Calculated properties

orthorhombic Mg2 S5 Zn3 (100) [Imm2], 7.7 Å thick layer by HSE → mean NN distance 2.312 Å, height difference between the highest and lowest nuclei in the film 6.160 Å, shortest nearest-neighbor distance 2.262 Å
tetragonal Be1 Cd2 Se1 Te2 (100) [I-4m2], 8.5 Å thick layer by HSE → mean NN distance 2.520 Å, height difference between the highest and lowest nuclei in the film 6.904 Å, shortest nearest-neighbor distance 2.382 Å
tetragonal Ca1 Ga4 (100) [I4/mmm], 8.6 Å thick layer by r²SCAN → mean NN distance 2.699 Å, height difference between the highest and lowest nuclei in the film 6.798 Å, shortest nearest-neighbor distance 2.511 Å
monoclinic C3 Ti2 W2 (001) [C2/m], 5.1 Å thick layer by r²SCAN → mean NN distance 2.033 Å, height difference between the highest and lowest nuclei in the film 3.397 Å, shortest nearest-neighbor distance 1.950 Å
Zr2CoGa3 [P63/mmc], (10-10) surface, 9.0 Å film by r²SCAN → mean NN distance 2.655 Å, height difference between the highest and lowest nuclei in the film 7.799 Å, shortest nearest-neighbor distance 2.493 Å
Al5 Co4 Ru1, film with its surfaces parallel to the (101) planes, roughly 11 Å in thickness, a {510} face of the cubic parent, outermost aluminum substituted with titanium by GGA-PBEsol → mean NN distance 2.417 Å, z_max − z_min of the atomic positions 10.71 Å, nearest-neighbor distance between a substituted site and the rest of the film 2.305 Å
tetragonal As1 La1 Pd1 Rh1 Sb1 (100) [P4/nmm], 4.5 Å thick layer by r²SCAN → mean NN distance 2.597 Å, height difference between the highest and lowest nuclei in the film 3.235 Å, shortest nearest-neighbor distance 2.386 Å
CdZnTe2 [Pmc21], (110) surface, 11.5 Å film by HSE → mean NN distance 2.662 Å, height difference between the highest and lowest nuclei in the film 9.500 Å, shortest nearest-neighbor distance 2.540 Å
cubic F6 Rb2 Si1 (110) [Fm-3m], 8.9 Å thick layer by r²SCAN → mean NN distance 1.968 Å, height difference between the highest and lowest nuclei in the film 8.209 Å, shortest nearest-neighbor distance 1.680 Å
tetragonal Al1 In1 Zr2 (100) [I-4m2], 4.1 Å thick layer by r²SCAN → mean NN distance 2.829 Å, height difference between the highest and lowest nuclei in the film 2.409 Å, shortest nearest-neighbor distance 2.754 Å
cubic CdSe (110) [F-43m], 10.8 Å thick layer by r²SCAN → mean NN distance 2.617 Å, height difference between the highest and lowest nuclei in the film 9.046 Å, shortest nearest-neighbor distance 2.587 Å
Ga5Ge [Cmmm], (010) surface, 6.0 Å film by r²SCAN → mean NN distance 2.792 Å, height difference between the highest and lowest nuclei in the film 4.155 Å, shortest nearest-neighbor distance 2.744 Å
hexagonal Al3 Fe1 Ti2 (10-10) [P63/mmc], 13.1 Å thick layer by GGA-PBEsol → mean NN distance 2.571 Å, height difference between the highest and lowest nuclei in the film 11.91 Å, shortest nearest-neighbor distance 2.433 Å
orthorhombic Ga1 In1 S3 [Cmc21], two-dimensional crystal, 2 layers thick by r2SCAN+D3(BJ) → mean NN distance 2.328 Å, z_max − z_min of the atomic positions 16.80 Å, mean interlayer distance 9.655 Å
rhombohedral Na1 Pr1 S2 (11-20) [R-3m], 8.1 Å thick layer by GGA-PBEsol → mean NN distance 2.713 Å, height difference between the highest and lowest nuclei in the film 6.047 Å, shortest nearest-neighbor distance 2.672 Å
orthorhombic Nb1 Ru5 (100) [Cmmm], 7.6 Å thick layer by r²SCAN → mean NN distance 2.572 Å, height difference between the highest and lowest nuclei in the film 5.668 Å, shortest nearest-neighbor distance 2.538 Å
Co4 Mn1 Ni4, film with its surfaces parallel to the (100) planes, approximately 11 Å thick, indexed in the ordered unit cell, with Fe on the outermost Ni sites by GGA-PBEsol → mean NN distance 2.403 Å, z_max − z_min of the atomic positions 9.915 Å, nearest-neighbor distance between a substituted site and the rest of the film 2.400 Å
monoclinic Au1 Cs1 Se2 Te1 (001) [C2/c], 3.6 Å thick layer by HSE → mean NN distance 2.703 Å, height difference between the highest and lowest nuclei in the film 2.795 Å, shortest nearest-neighbor distance 2.411 Å
monoclinic Ba3 Ir1 O6 (010) [C2/m], 6.0 Å thick layer by r²SCAN (remark: not the ground state) → mean NN distance 2.116 Å, height difference between the highest and lowest nuclei in the film 4.738 Å, shortest nearest-neighbor distance 1.859 Å
orthorhombic Ir2 Si1 (001) [Pnma], 11.5 Å thick layer by r²SCAN → mean NN distance 2.412 Å, height difference between the highest and lowest nuclei in the film 10.03 Å, shortest nearest-neighbor distance 2.349 Å
triclinic Ag2 Al1 Br6 Cl2 Ga1 [P1] by HSE → mean NN distance 2.336 Å, average bond length from Ga to its 4 closest atoms 2.307 Å, average bond length from Al to its 4 closest atoms 2.272 Å
CdZnSSe [Pmn21], (110) surface, 14.0 Å film by HSE → mean NN distance 2.393 Å, height difference between the highest and lowest nuclei in the film 12.20 Å, shortest nearest-neighbor distance 2.298 Å
cubic Ga2 Pd1 Ru1 (110) [Fm-3m], 10.7 Å thick layer by r²SCAN → mean NN distance 2.558 Å, height difference between the highest and lowest nuclei in the film 8.871 Å, shortest nearest-neighbor distance 2.496 Å
Co2AgAl [P3m1], (11-20) surface, 4.0 Å film by r²SCAN → mean NN distance 2.430 Å, height difference between the highest and lowest nuclei in the film 2.955 Å, shortest nearest-neighbor distance 2.217 Å